Computed values

formula & symmetry & case & functional & result \\
\hline
WMoGeSi$_3$ (010) & Amm2 & 6.9 Å film & PBE & surface energy per unit area 2.04 J m-2 \\
ScGaAl$_2$O$_6$ & R3 & - & PBEsol & conduction-band effective mass 0.46 m0 \\
cubic ZrN & - & O-for-N substitution (O$_\text{N}$), 1 in 16 & PBE & near-Fermi-level density of states (DOS, window half-width ≈ 0.4 eV) 0.305 states/eV per atom \\
SnGe$_2$SeTe$_2$ & Cm & In-for-Ge substitution (In$_\text{Ge}$) (site 1 of 2), 1 in 8 & r2SCAN & unit-cell edge length a 7.346 Å; unit cell dimension b 4.191 Å; c lattice constant 10.99 Å; doped-site bond distance d$_{avg}$, averaged over the 6 nearest neighbours 3.103 Å; change in average atomic volume -0.613 % \\